Calculated properties

[HSE06] single O2 molecule in an interstitial position in amorphous InGaZnO4, at a site beside a void where it rests at charge 0 as a triplet O2 molecule, with O bonded to no metal, and O bonded to no metal (remark: a learned potential made the glass; not checked against measurements, and a related check on crystals missed; one site in one model; includes a lasting rearrangement of the glass): trap depth E_c − E_t (0/2−) = 0.38 eV, trap depth E_c − E_t (0/−) = 0.37 eV, trap depth E_c − E_t (−/2−) = 0.39 eV
[HISS] nitrogen incorporated in place of oxygen in an amorphous In-Ga-O network (In-to-Ga ratio of 1 to 2), at an O site originally bonded to Ga at 1.88 Å, Ga at 1.94 Å, Ga at 2.03 Å, Ga at 2.07 Å (remark: a learned potential made the glass; not checked against measurements, and a related check on crystals missed; one site in one model): trap depth E_c − E_t (+/−) = 1.45 eV, trap level E_t − E_v (+/−) = 2.56 eV
[HSE06] interstitial O in amorphous In-Ga-Zn-O with an In:Ga:Zn atomic ratio of 1:2:1, at a site where it rests at charge 0 as a peroxide ion, with O bonded to Zn at 2.08 Å, Ga at 2.17 Å, In at 2.22 Å, and O bonded to Ga at 2.12 Å, In at 2.18 Å (remark: a learned potential made the glass; not checked against measurements, and a related check on crystals missed; the RPA puts such levels lower in energy; one site in one model): trap depth E_c − E_t (0/2−) = 1.27 eV
[HISS] interstitial O2 molecule in amorphous In-Ga-Zn oxide (In:Ga:Zn = 3:1:1), at a site beside a void where it rests at charge 0 as a triplet O2 molecule, with O bonded to no metal, and O bonded to no metal (remark: a learned potential made the glass; not checked against measurements, and a related check on crystals missed; one site in one model): trap depth E_c − E_t (0/2−) = 0.37 eV, trap depth E_c − E_t (0/−) = 0.44 eV, trap depth E_c − E_t (−/2−) = 0.29 eV